1. LiCuAl2Se4 [P2221], (101) surface plane: band alignment (HSE06, as a correction to r2SCAN+rVV10) (remark: from the mean of two faces 0.9 eV apart; about 0.4 eV more on a face of like energy) VBM offset below the O₂/H₂O redox level at pH 7 (HSE06) 0.63 eV
2. Li2CdSiTe3Se [Cm], (110) surface plane, against: water: band alignment (HSE06, as a correction to r2SCAN+rVV10) (remark: from the mean of two faces 0.6 eV apart; about 0.8 eV more on a face of like energy; a learned potential puts a cut that couldn't be used 0.05 J/m² lower) VBM offset below the O₂/H₂O redox level at pH 7 (HSE06) 0.39 eV